VFe₃ (space group I4/mmm, tetragonal) was studied in PBEsol+SOC (remark: doubtful), where its total magnetic moment per atom equals 1.38 μB/atom.
Within HSE, CoNi₂Ga (space group P4/mmm, tetragonal) (-1% equibiaxial strain in (001)) is found to have a total magnetic moment per atom of 0.69 μB/atom.